First-principles data

Task: estimate the HSE06 hybrid DFT result for an Y-for-In substitution (Y_In) in bixbyite In2O3 (Ia-3) (charge +1, spin 1/2, on the In site with 6 O at a mean 2.19 Å, about C2 symmetry, nucleus: In with 6 O at 2.12 to 2.26 Å, 2.26 Å from the atom with the most spin, mean of 2 alike) (remark: the isotropic part lacks core polarization).
Answer: principal ¹¹⁵In hyperfine coupling constant of smallest magnitude -50.0 MHz, intermediate-magnitude principal value of the ¹¹⁵In hyperfine tensor -50.6 MHz and principal ¹¹⁵In hyperfine coupling constant of largest magnitude -54.0 MHz

Q: What does LAK on r²SCAN geometries give for an O atom (bonded to 2 In and 1 Zn; 2.41 Å from the defect) at an O vacancy holding two H (charge +2; as one H on metal and a hydroxyl; the missing O was bonded to 2 In, 1 Ga and 1 Zn; nearest metals Ga at 1.9 Å, Zn at 2.1 Å, In at 2.3 Å, In at 2.5 Å and Zn at 3.3 Å) in a-InGaZnO4 obtained at a quenching rate of 3 K ps⁻¹ (remark: such values missed their lab check; a learned potential made the glass)?
A: The ¹⁷O quadrupole coupling C_Q (eQV_zz/h) is 5.83 MHz.

Q: What does HSE06 hybrid DFT give for a Sn-for-As substitution (Sn_As) in alpha-As2Te3 (Wyckoff letter i, multiplicity 4, bonded to 6 Te, mean bond length 2.87 Å) (remark: spin-orbit coupling matters here, and is left out; a charge may not be stable; this method missed its lab check)?
A: The (+1/0) donor level above the valence band is 0.44 eV, the donor ionization energy (+1/0) is 0.32 eV, the acceptor ionization energy (0/−1) is 0.48 eV and the (0/−1) acceptor level below the conduction band is 0.28 eV.

Q: What does r²SCAN+rVV10//rev-vdW-DF2 give for the reaction Pt(acac)* → Pt(CH3C(O)CHC(CH2)O)* + H* on Si-terminated PtSi(011) (axes b < a < c) (acac: acetylacetonate) (remark: this method puts whole depositions too far uphill)?
A: The reaction energy E_rxn, non-interacting separate adsorbates is -0.21 eV.

Task: estimate the DD-PBE0 on HSE06 geometries result for a N–N defect pair (N_O–N_O) in corundum (Al2O3) (charge -1, spin 1/2, about C1 symmetry, nucleus: Al with 5 O at 1.86 to 2.01 Å and 1 N at 1.87 Å, 1.87 Å from the atom with the most spin) (remark: the isotropic part lacks core polarization).
Answer: ²⁷Al isotropic hyperfine coupling constant -20.5 MHz and ²⁷Al dipolar hyperfine coupling b (A∥ = a_iso + 2b) 1.17 MHz

Task: estimate the r²SCAN+rVV10 result for MeSH adsorbed on bare Cu2O(111) (non-dissociative adsorption, θ = 0.81 nm⁻²).
Answer: net Bader charge of the adsorbate 0.16 e and adsorbate-induced shift of the vacuum level -0.67 eV

Q: What does transition-state theory with Eckart tunneling on ωB97M-V//ωB97X-D3(BJ) give for the gas-phase addition CrO2Cl2 + NH3 → CrO(NH2)(OH)Cl2 (remark: not checked against measurements; may be far slower at low pressure)?
A: The high-pressure-limit log₁₀(reaction efficiency per collision) at 100 °C is -24.7, the high-pressure-limit log₁₀(reaction efficiency per collision) at 200 °C is -20.5, the high-pressure-limit log₁₀(reaction efficiency per collision) at 300 °C is -17.6 and the high-pressure-limit log₁₀(reaction efficiency per collision) at 400 °C is -15.6.

Q: What does ωB97M-V//ωB97X-D3(BJ) give for gaseous FeCl2(CO)4⁻ (anion of: tetracarbonyldichloroiron)?
A: The ground-state 2S + 1 value is 2.

Q: What does ωB97M-V//ωB97X-D3(BJ) give for the gas-phase ion-pair formation e⁻ + IrO2Cl2 → IrOCl2⁺ + O⁻ + e⁻ (remark: not checked against measurements)?
A: The thermodynamic threshold (T = 0 K) is 11.24 eV.

Task: estimate the binary-encounter-Bethe (BEB) theory on Hartree-Fock orbitals with an ωB97M-V threshold result for gaseous GeH2I (name: iodogermyl radical) (remark: not checked against measurements).
Answer: peak total electron-impact ionisation cross-section 9.84 Å² and incident electron energy at maximum ionization cross section 54 eV

Q: What does transition-state theory on ωB97M-V//r²SCAN+rVV10 give for the etch step (*N)2(*NH)SiH + HF(g) + H2O(g) → (*N)2(*NH)SiF + H2(g) + H2O(g) (HF replacing H, with H2O as the proton's relay) on β-Si3N4(0001) with 6.0 Si-H and 6.0 NH per nm² (lateral cell area of 1.50 nm²) (remark: r2SCAN+rVV10 missed its lab check on barriers)?
A: The log10 of the unimolecular rate constant in s⁻¹ at 25 °C, adsorbed state to transition state is -17.5, the log10 of the unimolecular rate constant in s⁻¹ at 250 °C, adsorbed state to transition state is -5.1 and the log10 of the unimolecular rate constant in s⁻¹ at 600 °C, adsorbed state to transition state is 1.5.

Q: What does HSE06 hybrid DFT give for a F–Zn defect pair (F_i–Zn_Si) in Si (charge 0, spin 1/2, about Cs symmetry, nucleus: Zn with 1 F at 2.07 Å and 3 Si at 2.32 to 2.51 Å, part of the defect, 2.51 Å from the atom with the most spin) (remark: the isotropic part lacks core polarization)?
A: The ⁶⁷Zn Fermi contact parameter a is -29.9 MHz and the ⁶⁷Zn anisotropic hyperfine constant b (A∥ = a + 2b) is 11.9 MHz.

Q: What does rev-vdW-DF2 give for the reaction CH3C(C)CH3* → CH3C(C)CH2* + H* on Al/Co-terminated CoAl(110) (remark: not checked against measurements)?
A: The reaction energy E_rxn, non-interacting separate adsorbates is -0.07 eV.

Task: estimate the transition-state theory on optB88-vdW//r²SCAN+rVV10 (no better than guessing on published processes) result for the initial uptake of (ethylcyclopentadienyl)(pyrrolyl)ruthenium with no inhibitor on clean Ru(0001) vs. amorphous Al2O3 with 7.2 OH/nm² (P_prec = 10 Pa) (remark: r2SCAN+rVV10 missed its lab check on sticking probabilities; first steps on ideal surfaces, not a film's selectivity; one patch of a glass that a learned potential made; the limits are for a further step that takes 1 s or no time; the slab has a lower form; this approach missed its lab check on selectivity; uptake on Al2O3 is rough; uptake on Ru(0001) may be too high).
Answer: log10 uptake-rate ratio, Ru(0001) over Al2O3, at 350 °C (lower bound) 0.0 and upper bound for the uptake rate on Ru(0001) relative to that on Al2O3, as log10, at 350 °C 2.5

Task: estimate the r²SCAN-D4//ωB97X-D3(BJ) result for the gas-phase dissociative electron attachment e⁻ + HfCp2(NH2)2 → HfCp2(NH2) + NH2⁻ (remark: not checked against measurements).
Answer: thermodynamic threshold (T = 0 K) 2.99 eV

Q: What does PBE0-D3(BJ)//ωB97X-D3(BJ) give for the gas-phase dissociation InCl2(OEt) → InCl2 + OEt (remark: not checked against measurements; a structure keeps a stray imaginary mode)?
A: The BDE at 0 K is 2.67 eV.

Q: What does DFT-LDA give for GaN (wurtzite), Ca content 8.33% and Hf content 8.33% of cation sites ((0001) film, 0% epitaxial strain, one Ga40Ca4Hf4N48 SQS supercell) (remark: the same calculation in r2SCAN+rVV10 missed its lab check)?
A: The εxx^∞ (x ⊥ c) is 6.00 and the high-frequency dielectric constant parallel to the c axis is 6.20.

Q: What does r²SCAN+rVV10 give for one Kr atom in amorphous SiO2 (low density) (one amorphous cell, at its Si10O10 ring bottleneck, nearest atom 2.87 Å from the center in the gas-free matrix, minimum penetrant–matrix distance Kr–O 3.01 Å) (remark: the glass is a bond-switching model)?
A: The jump length across the barrier is 6.0 Å, the maximum host-atom displacement between the endpoints of the migration step is 0.1 Å, the migration energy Em for that individual jump from its shallower side, computed with coarser settings is 0.26 eV and the migration energy Em for that individual jump from its deeper side, computed with coarser settings is 0.31 eV.

Q: What does HSE06 on r²SCAN+rVV10 geometries give for zincblende GaN with 16.7% B cation substitution (fully relaxed, single Ga40B8N48 SQS) (remark: this method missed its lab check)?
A: The computed band-gap energy (counting any defect levels) is 3.60 eV.

Q: What does r2SCAN meta-GGA give for vacant O site near the boundary between non-crystalline SiO2 and non-crystalline InGaZnO4 (model 2) (6.4 Å into the amorphous InGaZnO4 from interface 2, total charge 0, reaction: the O vacancy + H2 → 2 H on its cations) (remark: one path at one site in one model; not checked against measurements)?
A: The reverse energy barrier is 1.21 eV.

Q: What does r²SCAN+rVV10 give for a freestanding MoS2 monolayer with adsorbed N2H4 (non-dissociative adsorption, θ = 0.72 nm⁻²) (remark: not checked against measurements)?
A: The E_ads (negative for stable adsorption) is -0.28 eV.

Task: estimate the ωB97M-V//ωB97X-D3(BJ) result for the gas-phase dissociative electron attachment e⁻ + RuCp(SiH3)(CO)2 → Ru(SiH3)(CO)2⁻ + Cp (remark: not checked against measurements).
Answer: thermodynamic threshold (T = 0 K) 2.78 eV

Task: estimate the r²SCAN+rVV10 result for a Cl atom (in Cl3MoO; bonded to Mo, and to 2 Mo of the surface; one of 2 alike) of the adsorbed product of the step MoOCl4 → MoOCl3* + Cl* on adsorbate-free Mo(110) (surface coverage 0.89 nm⁻²) (remark: the product may have lower forms).
Answer: internuclear distance of the chlorine-molybdenum bond 2.55 Å, distance from Cl to the nearest surface Mo atom 2.58 Å, maximum Cl–Mo bond distance to the substrate 2.66 Å and height above the topmost non-hydrogen atom of the adsorbate-free surface 2.3 Å

Task: estimate the CCSD(T)//ωB97X-D3(BJ) result for gaseous BeBr (name: beryllium monobromide) (remark: not checked against measurements).
Answer: vertical ionization potential 8.62 eV, IP_ad 8.52 eV, EA_vert 1.21 eV, AEA 1.33 eV and anion vertical detachment energy 1.55 eV

Task: estimate the r2SCAN meta-GGA result for an O atom (bonded to 4 Zn; 2.93 Å from the defect) at an O vacancy holding one H (charge -1; as H on metal; the missing O was bonded to 1 Ga and 2 Zn; nearest metals Ga at 1.5 Å, Zn at 1.7 Å, Zn at 1.8 Å, Zn at 2.7 Å and Ga at 3.3 Å) in amorphous mixed oxide of indium, gallium and zinc in the atomic proportions 1:3:6 (remark: not checked against measurements; a learned potential made the glass; metals trap two of the electrons, and in HSE06 such forms are almost never as stable as charge +1; without the cell's charged background, about 0.2 eV higher per unit of positive charge; with the core hole its sign may differ).
Answer: ΔEB(O 1s, initial state) with respect to the pristine-film O average -0.21 eV and initial-state ΔBE(O 1s) vs. the same atom without the defect 0.21 eV

Task: estimate the LAK on r²SCAN geometries result for InGaZnO4 (R3m) with W on 6.25% of the In sites (7.7×10²⁰ cm⁻³) (crystal with Ga and Zn in separate layers, periodic array of neutral dopants, at the undoped r2SCAN lattice, site symmetry 3m, no spin-orbit coupling) (remark: not checked against measurements; its carriers are neither clearly free nor bound).
Answer: atom-projected weight of W at the conduction band edge EC 6.1 % and conduction band edge spin splitting (minority minus majority) 0.063 eV

Q: What does r2SCAN meta-GGA give for GaN (wurtzite), Zn content 4.17% and Hf content 4.17% of cation sites (zero external stress, random alloy modelled by one Ga44Zn2Hf2N48 SQS, no domain walls) (remark: not checked against measurements)?
A: The elastic stiffness coefficient c11 (Voigt notation) is 343 GPa, the elastic stiffness coefficient c12 (Voigt notation) is 133 GPa, the elastic stiffness coefficient c13 (Voigt notation) is 101 GPa, the elastic stiffness coefficient c33 (Voigt notation) is 369 GPa and the elastic stiffness coefficient c44 (Voigt notation) is 92 GPa.

Task: estimate the DFT (PBEsol) result for randomly placed Ir vacancies in IrSi (Pnma) (6.0 per 100 lattice sites, or 12% of the Ir sites).
Answer: typical nearest-neighbour Ir–Ir separation 2.83 Å, typical shortest Ir–Si distance for each Ir atom 2.38 Å and typical nearest-neighbour Si–Si separation 2.69 Å

Q: What does HSE06 (partly with r²SCAN force constants) + T-matrix and Boltzmann transport give for a Sn-for-Si substitution (Sn_Si) in 4H-SiC (P63mc) (polytype 4H, site Si_h, charge state 0, N_def = 1E20 cm^-3) (remark: the same calculation in r2SCAN missed its lab check; from a small supercell, whose images affect the defect strongly)?
A: The average defect scattering rate of 2 THz phonons from the force-constant difference alone is 0.016 ns⁻¹, the average defect scattering rate of 3 THz phonons from the force-constant difference alone is 0.10 ns⁻¹, the average defect scattering rate of 4 THz phonons from the force-constant difference alone is 0.43 ns⁻¹, the average defect scattering rate of 6 THz phonons from the force-constant difference alone is 5.0 ns⁻¹, the average defect scattering rate of 8 THz phonons from the force-constant difference alone is 46 ns⁻¹ and the average defect scattering rate of 12 THz phonons from the force-constant difference alone is 23 ns⁻¹.

Q: What does transition-state theory on rev-vdW-DF2//r²SCAN+rVV10 give for the reaction O-H* + Hf(NO3)4 → O-Hf(NO3)3* + HNO3 on amorphous HfO2 with 6.7 OH per nm² (1.19 nm² cell, gas at 10 Pa) (remark: this method missed its lab check on sticking probabilities; a lower, reacted state exists; one patch of a glass that a learned potential made)?
A: The kB T² d ln k/dT for the reaction from the adsorbed state at 250 °C is 0.92 eV, the log10 k_fwd (k_fwd in s⁻¹, adsorbed reactant) at 250 °C is 4.2, the log10 of the rate constant of the reverse reaction in s⁻¹ at 250 °C is 10.0 and the log10 of the reaction probability per surface collision at 250 °C is 0.0.

Task: estimate the binary-encounter-Bethe (BEB) theory on Hartree-Fock orbitals with an ωB97M-V threshold result for gaseous ZrCl3Br (name: bromotrichlorozirconium) (remark: not checked against measurements; Hartree-Fock's electronic state may differ from DFT's).
Answer: peak total electron-impact ionisation cross-section 16.1 Å² and incident electron energy at maximum ionization cross section 70 eV

Q: What does HSE06 on r²SCAN geometries (VASP) give for bismuth replacing arsenic at the intrinsic stacking fault on the (111) plane in cubic InAs (F-43m) (0 charge state, referenced to the corresponding site in the bulk) (remark: not checked against measurements)?
A: The site energy at 0.4 Å from the fault center toward the anion face (hexagonal stacking) is -0.005 eV and the E_site at d = 3.1 Å from the fault center (cation-face side, hexagonal layer) is -0.005 eV.